Simulation summary

DFT-r2SCAN predicts that a substrate-free layer, 0.72 nm thick, parallel to the (100) plane of Cu [Fm-3m] (4 atomic planes, ordered array of 7.8 Cl adatoms per nm² on the upper surface, at 300 K, current flow in the [011] direction) (remark: not checked against measurements) has a G$_{ball}$/W of 7.37 G₀/nm, a ballistic conductance normalised to cross-sectional area of 0.799 ×10¹⁵ S/m², a ballistic G/A as a fraction of the bulk value of 0.680, a conductivity relative to bulk at the same constant relaxation time of 0.460 and a ballistic conductance ratio G/G$_{clean}$ (same crystallographic direction) of 0.651.

HSE06 (relaxed in HSE06) gives fluorine incorporated in place of oxygen in a low-density amorphous InGaZnO$_4$ network (mass density 5.24 g/cm³) (parent site O, CN = 3: Zn 2.00 Å, In 2.04 Å, In 2.05 Å, Fermi level: CBM, references: ½F$_2$, ½O$_2$) (remark: a learned potential made the glass; not checked against measurements; one site in one model) a formation energy of the defect in the +1 charge state of -1.02 eV and a formation energy of the defect in the -1 charge state of -0.11 eV.

DLPNO-CCSD(T)/CBS//B3LYP-D4 plus ωB97M-V/SMD solvation predicts that the SiH$_3$-GeH$_3$ + H$_2$O$_2$ reaction in water (Si–Ge bond oxidation, cluster model of SiGe) (stepwise oxidation mechanism, 3 additional explicit waters, etchant concentration 1 mol/L) (remark: this method missed its lab check; the change with temperature is unreliable; ωB97M-V's barriers for Ge and SiGe are far above those from measured etch rates) has a per-bond log10 TST rate (rate in s⁻¹) for 1 M etchant at T = 80 °C of -9.5.

HSE06 on r2SCAN geometries gives an In atom (neighbours O at 2.06, 2.26, 2.30, 2.37 and 2.40 Å; H at 1.73 Å; nearest metal Ga at 2.94 Å; 1.73 Å from the defect) at an O vacancy holding one H (charge +1; as H on metal; the missing O was bonded to 4 In; nearest metals In at 2.1 Å, In at 2.2 Å, In at 2.3 Å, In at 3.0 Å and Ga at 3.3 Å) in amorphous indium gallium oxide with an atomic In:Ga ratio of 3:1 (remark: such values missed their lab check, which had only other elements; a learned potential made the glass) a C_Q (e²qQ/h) of ¹¹⁵In of -536 MHz and a η$_Q$ of 0.30.

DFT-PBEsol predicts that the Mg-doped Σ3 (112)[1-10] symmetric tilt grain boundary of fcc Al (boundary loaded with 1.28 solute atoms per nm²) (remark: the same calculation in r2SCAN missed its lab check) has a segregation energy at the most favorable segregation site, referenced to the lowest-energy bulk Al site (negative means segregation is favorable) of -0.21 eV.

DFT (LDA) gives anatase-type TiO$_2$ containing 1 oxygen vacancy and 2 Ti-site Y for every 8 formula units (lowest in energy of the arrangements tried, cell shape and volume relaxed) (remark: the same calculation in r2SCAN+rVV10 missed its lab check; the anatase cell is probably only metastable; the anatase cell is partly reconstructed; these methods wrongly put other TiO2 phases below rutile) an energy relative to rutile of -77.9 meV per formula unit.

r2SCAN+rVV10 predicts that polar orthorhombic (Pca21) ZrO2 with Ba on 6.25% of the cation sites and compensating vacancies on 3.12% of the O sites (stress-free, one quasi-random Zr30Ba2O62 cell, uniform polarization reversal with oxygen crossing the cation planes, through Pbcm) (remark: not checked against measurements) has a ΔE$_{sw}$ (switching barrier) of 112.9 meV per formula unit, a reaction energy of polarization switching, E$_{final}$ − E$_{initial}$, without dopant rearrangement of 0.1 meV per formula unit and a P$_s$ along c (ΔP/2) of 59.8 μC/cm2.

PBE0-D3(BJ)//ωB97X-D3(BJ) gives O⁻ formation from gaseous TeOF$_2$ by electron-induced ion-pair dissociation, leaving TeF$_2$⁺ (remark: not checked against measurements) a thermodynamic threshold (T = 0 K) of 12.08 eV.

B2GP-PLYP-D3(BJ)//ωB97X-D3(BJ) gives the gas-phase dissociation GeMe(vinyl) → GeMe + C2H3 (remark: not checked against measurements) a D_0 of 3.23 eV.

r2SCAN+rVV10 gives rutile O$_2$Ti (remark: this method missed its lab check) a computed band gap E$_g$ of 2.21 eV. In the lab, it shows a band gap of 3.0 eV (rutile, bulk).

detailed balance with unit sticking on rev-vdW-DF2 gives CH$_3$OH adsorption on Si-terminated MnP-type RhSi(011), axes ordered b < a < c (remark: this method missed its lab check on binding energies) a lg(k$_{des}$/s⁻¹) at T = 200 °C of 7.3, a lg(k$_{des}$/s⁻¹) at T = 300 °C of 8.8 and a lg(k$_{des}$/s⁻¹) at T = 400 °C of 9.8.

PBEsol + Boltzmann transport with a constant relaxation time predicts that As$_4$Ba$_3$Cd$_2$ [C2/m] (structure optimized with r2SCAN, axes chosen so that a > c > b) (remark: the same calculation in r2SCAN missed its lab check on Hall coefficients for a constant mean free path; without dispersion, so weakly bound layers or chains may lie too far apart; its Fermi surface is small, so slight doping could change this greatly; it has a gap, or nearly one, in some functional, so may be no metal; a component's sign depends on the scattering that is assumed; so anisotropic that a polycrystal's value can lie far from the mean) has a directional mean of the ordinary Hall coefficient for ω$_{cτ}$ ≪ 1 at 295 K (R$_H$ < 0 for electrons) of 80.9 ×10⁻¹⁰ m³/C.

transition-state theory on ωB97M-V//r2SCAN+rVV10 predicts that the reaction C4H10O3P* + H2O → BuPO3H2 + OH* at a full inhibitor layer of butylphosphonic acid (bound by BuPO3H2 + OH* → PC4H10O3* + H2O; 3.3 per nm²) on a-HfO$_2$ with an OH site density of 6.7 sites/nm² (1.19 nm² supercell, gas pressure 10 Pa) (remark: r2SCAN+rVV10 missed its lab check on layers' densities and losses; includes a rearrangement of the surface; one patch of a glass that a learned potential made; the saddle may be that of another motion) has an Arrhenius activation energy at 250 °C, relative to the adsorbed state of 0.89 eV and a log10 of the surface reaction rate constant relative to the adsorbed state, k in s⁻¹, T = 250 °C of 5.5.

HSE06-D3//r2SCAN+rVV10 predicts that SiH$_2$I$_2$ adsorbed on hydroxylated hexagonal La$_2$O$_3$(0001) with 10.0 OH per nm² (undissociated, 0.83 molecules/nm²) (remark: not checked against measurements; partly dissociated, with a bond stretched by over 18%; distant slab atoms move, so it may depend on the cell's size; one of several forms of this termination; the surface is metastable, as it has a lower form; at best metastable, as a reacted form is lower in r2SCAN+rVV10; a bond of the surface opens) has an E$_{slab}$+ads − E$_{slab}$ − E$_{ads}$,free of -1.78 eV.

r2SCAN+rVV10 with PBEsol's Born charges and ε∞ gives the layered Ruddlesden-Popper perovskite Sr$_4$Ti$_3$O$_{10}$ (stress-free, space group Cmce, the ideal Ruddlesden-Popper cell's axes a ≤ b, single domain at 0 K and fixed strain) (remark: this method missed its lab check; functionals disagree over twofold along one direction; the soft mode is very sensitive to the pseudopotentials; its symmetry isn't settled) an ε$_a$(0) of 259, a b-axis static k value of 259 and a static dielectric tensor component ε$_{cc}$ of 37.8.

harmonic transition-state theory on optB88-vdW//rev-vdW-DF2 gives CHNH(ads) → CH(ads) + NH(ads) on Ru(0001) (remark: the same calculation in rev-vdW-DF2 missed its lab check on barriers) a base-10 logarithm of the forward reaction rate constant in s⁻¹ at 200 °C of 4.3, a base-10 logarithm of the forward reaction rate constant in s⁻¹ at 300 °C of 5.8, a base-10 logarithm of the forward reaction rate constant in s⁻¹ at 400 °C of 6.9 and a log10 of the reverse rate coefficient in s⁻¹ per surface site at 300 °C, for unit coverages of the reacting species of -3.2.

rev-vdW-DF2 gives the band of the bend of OH bonded to Si (the 3rd highest in wavenumber of 3 such; 4 modes per cell) at the reacting site before the step O-H* + SiMe3Cl → O-SiMe3* + HCl on a-SiO$_2$ terminated by OH at an areal density of 4.1 nm⁻² (cell area 1.5 nm²) (remark: such values missed their lab check in r2SCAN+rVV10; one small patch, and a learned potential made the glass) an intensity-weighted mean harmonic frequency of 857 1/cm.

PBE0-D3(BJ) gives the gas-phase reaction ScI2 → ScI + I a Sc-I bond length to the leaving ligand in the reactant of 2.669 angstrom, a total Wiberg-Mayer bond order to the dissociating ligand of 0.88, a relaxed force constant (1/compliance constant) of the scissile bond of 122 N/m, a Bader charge of the leaving ligand in the reactant of -0.70 e and an electronic dissociation energy with fragments kept at their geometries in the reactant of 394 kJ mol⁻¹.

HSE06 ΔSCF on r2SCAN geometries gives a Ga atom (neighbours O at 1.80, 1.84 and 1.93 Å; H at 1.60 Å; nearest metal Zn at 2.95 Å; 1.6 Å from the defect) at interstitial H (charge -1; as H on metal; nearest metals Ga at 1.6 Å, Zn at 1.9 Å, Zn at 2.6 Å, Ga at 2.7 Å and Ga at 3.1 Å) in amorphous In-Ga-Zn oxide (In:Ga:Zn = 1:3:6) (remark: not checked against measurements; a learned potential made the glass; usually not the lowest form at this charge; without the cell's charged background, about 0.2 eV higher per unit of positive charge) a Ga 2p core-level binding energy shift relative to the Ga average in the defect-free film of -0.31 eV.

scalar-relativistic PBE0 gives an isolated pair of neutral Ar and Sr atoms (lowest electronic state found, relative to the separate atoms) (remark: not checked against measurements) an interatomic potential energy U(r) at r = 2 Å of 4.709 eV, an interatomic potential energy U(r) at r = 2.2 Å of 2.412 eV, an interatomic potential energy U(r) at r = 2.4 Å of 1.286 eV, an interatomic potential energy U(r) at r = 2.6 Å of 0.737 eV, an interatomic potential energy U(r) at r = 2.8 Å of 0.458 eV and an interatomic potential energy U(r) at r = 3 Å of 0.303 eV.

r2SCAN+rVV10 predicts that an m-Hf$_{0.5}$Zr$_{0.5}$O$_2$ (010) slab in vacuum (P21/c, 6 cation layers) (ordering: alternating Hf/Zr planes, surface substitution: O → 2 F, substitutions per face per cell: 2, cell area: 27 Å²) (remark: not checked against measurements) has an interlayer separation Δz between cation planes 1 and 2 (plane 1 at the surface, two-face average) of 2.623 angstrom, an interlayer separation Δz between cation planes 2 and 3 (plane 1 at the surface, two-face average) of 2.607 angstrom and an interlayer separation Δz between cation planes 3 and 4 (plane 1 at the surface, two-face average) of 2.606 angstrom.

LAK on r2SCAN geometries gives a Ga atom (bonded to 5 O; 2.60 Å from the defect) at interstitial H (charge +1; as a hydroxyl; nearest metals Ga at 2.5 Å, Ga at 2.6 Å, In at 2.9 Å, In at 3.3 Å and Zn at 3.5 Å) in amorphous multicomponent oxide with In, Ga and Zn cations in a mole ratio of 1:3:2 (remark: such values missed their lab check; a learned potential made the glass) a C_Q (e²qQ/h) of ⁷¹Ga of 16.5 MHz.

r2SCAN-D4/SMD//B3LYP-D4 gives the cleavage of the Zr–O bond by H$_2$O$_2$ (O–O bond retained) in water for the ZrF$_3$-OZr(OH)$_3$ cluster model of ZrO$_2$ (3 additional explicit waters, etchant concentration 1 mol/L, via initial coordination of the entering group to the metal) (remark: this method missed its lab check; includes the metal's uptake of water; the metal may hold too few waters; forms with a further bridge, which can be much lower, were left out) a complexation free energy at 25 °C (reactant complex minus separated reactants) of -64.8 kJ mol⁻¹, a G(TS1) − G(separated reactants) for Zr–O formation at 25 °C of -34.5 kJ mol⁻¹, a G$_{rel}$ of the 1st intermediate (intact bond, new metal-bound group other than H2O, T = 25 °C, referenced to separated reactants) of -64.5 kJ mol⁻¹, a ΔG(separated reactants → TS2) at 25 °C (H transfer) of -66.9 kJ mol⁻¹, a free energy of intermediate 2, with the bond unbroken and a new non-aqua ligand on the metal centre, relative to the isolated reactants at 25 °C of -104.5 kJ mol⁻¹ and a Gibbs free energy of the third intermediate (bond intact, new non-water ligand on the metal) relative to the separated reactants at 25 °C of -109.1 kJ mol⁻¹.

PBEsol + transition-state theory with r2SCAN vibrations gives a v$_{\mathrm{Al}}$ center in Al$_3$V [I4/mmm] (D0_22 structure) (remark: the same calculation in r2SCAN missed its lab check on diffusion in compounds) a base-10 logarithm of the point-defect diffusivity (cm²/s) at 300 °C for migration within the basal plane of -7.6.

rev-vdW-DF2 gives the Mo$_2$N(001) slab (β phase, Mo/N termination) with CH$_3$ adsorbed (remark: this method missed its lab check) a chemisorption or physisorption energy (negative if bound) of -2.27 eV and a formation energy referenced to gas-phase CH$_4$ and H$_2$ of 0.19 eV.

RPBE//rev-vdW-DF2 gives the loss of one H atom from adsorbed CH$_3$C(CH$_2$)OH to the Ni(111) surface, leaving CH$_3$C(CH)OH* and H* an E$_a$ from the adsorbed reactant of 0.67 eV and an apparent activation energy relative to the gas-phase reactant of 0.74 eV.

B3LYP-D4/C-PCM gives the second transition state in the aqueous cleavage of the Si-O bond of Si(OSi(OH)3)(OH)2-OSi(OH)3 (a cluster model of SiO2) by HF (3 further explicit waters, etchant at 1 mol/L, associative path; at this point: H transfer) a length of the Si–O bond to the leaving group of 1.861 angstrom and a magnitude of the unstable-mode frequency of 428 1/cm.

DFT-r2SCAN predicts that a Mo$_{\mathrm{Mg}}$ center in Al$_2$MgO$_4$ spinel [Fd-3m] has a QTAIM charge of the Mo atom with the defect in the +4 charge state of 2.79 e, a QTAIM charge of the Mo atom with the defect in the +3 charge state of 2.52 e, a QTAIM charge of the Mo atom with the defect in the +2 charge state of 2.22 e, a QTAIM charge of the Mo atom with the defect in the +1 charge state of 1.84 e, a QTAIM charge of the Mo atom with the defect in the 0 charge state of 1.37 e and a QTAIM charge of the Mo atom with the defect in the -1 charge state of 0.82 e.

optB88-vdW//rev-vdW-DF2 predicts that PSc$_3$ [Pnma] (remark: not checked against measurements) has an enthalpy of formation at 298 K from solid Sc and black phosphorus (harmonic approximation) of -0.851 eV per atom.

r2SCAN ΔSCF gives the Sn$_{\mathrm{Si}}$–V$_{\mathrm{Si}}$ center in diamond cubic Si (charge -2, atom: Si with 3 Si at 2.35 to 2.39 Å and 1 Sn at 2.81 Å, 2.3 Å from the defect) (remark: such values missed their lab check; one k-point can split like atoms by about 0.3 eV; the frozen core may make Si's shifts 10 to 20% too large) a ΔE$_B$(Si 2p) relative to the perfect crystal of -1.09 eV, an initial-state Si 2p binding-energy shift with respect to the pristine crystal of -0.86 eV and a final-state term of the Si 2p CLS (referenced to the defect-free bulk) of -0.23 eV.

r2SCAN+rVV10 gives AlN (wurtzite), Ca content 25% and Hf content 25% of cation sites (single-domain, fully relaxed Al$_{24}$Ca$_{12}$Hf$_{12}$N$_{48}$ supercell, one special quasi-random structure) (remark: not checked against measurements) a C$_{11}$ of 229 GPa, a C$_{12}$ of 132 GPa, a C$_{13}$ of 109 GPa, a C$_{33}$ of 149 GPa and a C$_{44}$ of 78 GPa.

DFT-r2SCAN predicts that an O atom (bonded to 3 Ga; 2.36 Å from the defect) at an O vacancy (charge 0; the missing O was bonded to 1 In and 3 Ga; nearest metals In at 1.8 Å, Ga at 2.0 Å, Ga at 2.3 Å, Ga at 2.3 Å and Zn at 3.5 Å) in amorphous In-Ga-Zn oxide (In:Ga:Zn = 2:3:1) (remark: not checked against measurements; a learned potential made the glass; with the core hole its sign may differ) has an initial-state O 1s binding energy relative to the average for oxygen in the defect-free film of 0.74 eV and a defect-induced initial-state shift in the O 1s binding energy of the same atom of 0.53 eV.